First-principles data

* halite-type GaN with scandium replacing 66.7% of the host cations, unstressed, disorder represented by a single Sc32Ga16N48 quasirandom cell: r2SCAN+rVV10 volume per cation site 21.41 Å³
* C-type Y2O3, lithium-for-yttrium substitution, Wyckoff 8a site, 6-fold coordinated by O, mean neighbour distance 2.28 Å: r2SCAN with HSE06 band edges + a polaron self-interaction correction (remark: the host's gap may be too narrow; the carriers probably lie mostly on the host's atoms) transition level above valence band (-1/-2) 1.62 eV, transition level below conduction band (-1/-2) 4.03 eV
* aqueous-phase [Cd(C2H7NO)(H2O)4]2+, octahedral, singlet, ligand bound by 1 alcohol OH and 1 amine N, protonated at coordinated alcohol O; ligand, in any protonation state: ethanolamine: B3LYP-D4/C-PCM with no outer waters bond length from Cd to the ligand's amine N 2.284 Å, bond length from Cd to the ligand's alcohol OH 2.423 Å, shortest bond length from Cd to water 2.334 Å, longest bond length from Cd to water 2.374 Å
* cyclo[C(CHCH2)CHCHCHCH]* + O* → cyclo[C(CHCH)CHCHCHCH]* + OH* on Mo(110): optB88-vdW//rev-vdW-DF2 (remark: the same calculation in rev-vdW-DF2 missed its lab check) activation barrier from the separately adsorbed reactants 1.40 eV
* elementary step CH3CHCH2* → CH2CHCH2* + H* on CO-covered Rh(111) with 9.9 preadsorbed CO per nm², periodic surface cell of 1.01 square nanometres: harmonic transition-state theory on rev-vdW-DF2 (remark: this method missed its lab check on clean surfaces' barriers; any barrier to entering the layer is left out) log10 of the reaction probability per collision from the gas (300 °C, if the layer doesn't block it) -4.1
* gas-phase abstraction from TaBr5 by atomic hydrogen to form TaBr4 and HBr: PW6B95-D3(BJ)//ωB97X-D3(BJ) (remark: the same calculation in ωB97M-V missed its lab check on activation energies; strong spin-orbit coupling is left out) activation enthalpy at 298 K (from separated reactants, doublet path) 0.9 kJ/mol
* 2H-MoS2, hydrogen at an interstitial site, 2H polytype, at the measured lattice, charge -1, Cs symmetry, local vibrational mode: the highest of 3, mainly a stretch of S-H: r2SCAN (remark: rough, as the stretch pulls hard on its neighbours) harmonic wavenumber 1809 cm-1, harmonic wavenumber (D in place of the defect's H) 1294 cm-1, harmonic wavenumber (³⁴S in place of ³²S at an S 1.43 Å from the defect's H) 1808 cm-1
* SiO2, primary knock-on oxygen atom, low-quartz structure, supercell of 180 atoms at 0 K, struck atom bound to 2 Si and launched along [1 -0.75 -0.25 0.2], 66° from the vector to one of them, O at forward distance 3.0 Å and lateral offset 1.4 Å: r2SCAN molecular dynamics (remark: this method missed its lab check in oxides; may be off, as a trajectory didn't conserve energy well) threshold displacement energy (for any lasting damage) 16.4 eV, threshold displacement energy (for a Frenkel pair, not necessarily of the struck atom) 16.4 eV
* polar orthorhombic (Pca21) Hf0.5Zr0.5O2 with La on 3.12% of the cation sites, Y on 3.12% of the cation sites and compensating vacancies on 1.56% of the O sites, stress-free, one quasi-random Hf15Zr15LaYO63 cell, uniform polarization reversal with oxygen crossing the cation planes, through Pbcm: r2SCAN+rVV10 (remark: not checked against measurements) switching barrier 141.0 meV per formula unit, energy of the reversed state relative to the start, with the dopants left in place -2.7 meV per formula unit, spontaneous polarization (half the charge switched along c) 65.8 μC/cm²
* clean TiN(100), reaction [C4H4N]* + Ru(tmm)(CO)3 → [C4H4N]Ru(tmm)(CO)2* + CO (Ru(tmm)(CO)3 = tricarbonyl(trimethylenemethane)ruthenium) at a full inhibitor layer of pyrrole (bound by pyrrole → C4H4N* + ½ H2; 3.9 per nm²), surface cell area 1.78 nm², p = 10 Pa: transition-state theory on rev-vdW-DF2//r2SCAN+rVV10 (remark: not checked against measurements; a higher saddle may lie on the way; from a constrained structure, not a true saddle; its electronic state is in doubt; with estimated vibrations) Arrhenius activation energy of the reaction from the adsorbed state (250 °C) 2.61 eV, log10 of the rate constant of the reaction from the adsorbed state in s⁻¹ (250 °C) -12.0
* hydrogen-covered silicon (001)-2×1 surface with a single subsurface phosphorus atom immediately under the reacting site, reaction PH3(g) + H* → PH2* + H2(g) (exchange with a surface group; the two bonds swap partners) at a surface Si atom, 2.36 nm² simulation cell: transition-state theory on RPBE//r2SCAN+rVV10 (remark: not checked against measurements) log10 of the rate of crossing the barrier in s⁻¹ (from the gas at 1 Torr, per free site, 400 °C) -11.0, log10 of the rate of crossing the barrier in s⁻¹ (from the gas at 1 Torr, per free site, 600 °C) -7.6, log10 of the rate of crossing the barrier in s⁻¹ (from the gas at 1 Torr, per free site, 800 °C) -5.4, log10 of the rate of crossing the barrier in s⁻¹ (from the gas at 1 Torr, per free site, 1000 °C) -3.8
* an isolated pair of neutral Rh and Os atoms, lowest electronic state found, spin-unrestricted: scalar-relativistic MP2 (remark: unlike r2SCAN's) net number of unpaired spins (1.8 Å apart) 1